DFT results

SnGe2SiO8 [Cmmm, orthorhombic] / PBEsol / electron effective mass 0.25 mₑ
Sc2ZrIn [Pmmm, orthorhombic] / HSE06 (remark: doubtful: the average over energy may be far from the value at the Fermi level itself, and can even change the other way) / DOS within ~0.2 eV of EF 0.732 states/eV per atom
InGa3AlP5 [R3m] / AK13 / computed direct gap Eg,dir 2.043 eV
TaN [P-62m], at 6 GPa / HSE06 / computed Eg 0.00 eV; vs measured: TaN (ε, hexagonal, P-62m) at ambient pressure: band gap = 0 eV (a metal, no gap)
VTaNbIr [F-43m, cubic] / PBEsol / lowest zone-center optical phonon frequency (negative if imaginary) 154.0 cm-1
PdNiAuIn [Pmmm, orthorhombic], -3% biaxial strain in (001), no Poisson relaxation / WC (remark: doubtful) / average Fermi velocity 4.307 10⁵ m/s
IrNiSb [P4/nmm, tetragonal] / HSE06 / volume per atom 15.2 A^3/atom
BaSrMgAs2 [Cmc2_1, orthorhombic] / HSE06 / computed Eg 1.55 eV
AlLuO3 [P-6m2, hexagonal] / r2SCAN / lowest zone-center optical phonon frequency (negative if imaginary) 142.1 cm-1 / average high-frequency dielectric constant 3.134 / orientationally averaged refractive index in the long-wavelength limit 1.770 / ne − no 0.194; vs measured: AlLuO3 (Pnma): refractive index = 1.94 (single crystal, at 365 nm, Ce-activated)
Zr2MoC2N [P-3m1, trigonal] / OFR2 / E_f -1.06 eV per atom
SrRu2GeP [I4mm] / HSE06 / second-order elastic constant C33 85.43 GPa / second-order elastic constant C44 63.15 GPa / Poisson's ratio (Voigt–Reuss–Hill average) 0.171 / polycrystalline longitudinal elastic wave velocity vl 5.011 km s⁻¹ / shear sound speed (polycrystalline) 3.156 km s⁻¹ / elastic-constant Debye temperature TD 393.3 K
Mg2Sc2Pd [I4/mmm, tetragonal] / PBEsol / second-order elastic constant C33 71.45 GPa / second-order elastic constant C44 47.54 GPa / Poisson's ratio (Voigt–Reuss–Hill average) 0.268 / polycrystalline longitudinal elastic wave velocity vl 5.094 km s⁻¹ / shear sound speed (polycrystalline) 2.867 km s⁻¹ / elastic-constant Debye temperature TD 345.4 K
Nb3Fe3Ni3In2Ga [Imm2, orthorhombic] / HSE06 (remark: doubtful: the cell isn't fully relaxed) / computed Eg 0.00 eV
Co2Al3 [P-3m1, trigonal] / r2SCAN / E_f -0.37 eV per atom
Ca2SnSe2S [Imm2, orthorhombic], +2.25% biaxial strain in (001), no Poisson relaxation / TPSSh / computed direct gap Eg,dir 1.948 eV
PbSi3C3Sn [Pm, monoclinic], under biaxial strain of +2% in the (001) plane / r2SCAN / lowest zone-center optical phonon frequency (negative if imaginary) 71.59 cm-1
Ge3Pb5 [R3m, rhombohedral] / r2SCAN / DOS within ~0.2 eV of EF 0.207 states/eV per atom
Cu2HgSnSe2Te2 [Fmm2], +1% uniaxial strain along [010] / r2SCAN / largest Cu–ligand distance in the first coordination shell 2.565 angstrom / avg. transverse strain εT -0.329 %
NaLiBe2P2 [P-3m1, trigonal], keeping the NaLiBe2As2 lattice / HSE06 / computed Eg 2.42 eV
Rb2GeSeTe [P21/m] / PBEsol / hole effective mass (harmonic mean over directions) 0.446 mₑ / isotropic shear modulus μ (Hill approximation) 5.61 GPa / Hill-averaged Young's modulus 14.84 GPa / Poisson's ratio (Voigt–Reuss–Hill average) 0.323 / polycrystalline longitudinal elastic wave velocity vl 2.347 km s⁻¹
ScBiO2I2 [P4mm, tetragonal], keeping the YBiO2I2 lattice / rVV10 / lowest zone-center optical phonon frequency (negative if imaginary) -32.65 cm-1
TaTi2Al4 [I4/mmm, tetragonal] / r2SCAN / room-temperature resistivity 41.1 μΩ·cm
NiAs-type CrTe [P6_3/mmc, hexagonal] / MACE-MPA-0 (machine-learned potential) (remark: without LO-TO splitting) / maximum zone-center phonon frequency (no LO-TO splitting) 191 cm-1
CuAu3I4 [P-43m, cubic] / PET-OMAD-S+D3(BJ) (machine-learned potential) / isotropic shear modulus μ (Hill approximation) 9.20 GPa / Hill-averaged Young's modulus 26.15 GPa / highest phonon frequency at q = 0 for the cell used in the calculation 163.0 cm-1 / mixing energy relative to CuI and AuI in the F-43m structure 2.841 meV per atom / Poisson's ratio (Voigt–Reuss–Hill average) 0.421 / polycrystalline longitudinal elastic wave velocity vl 2.881 km s⁻¹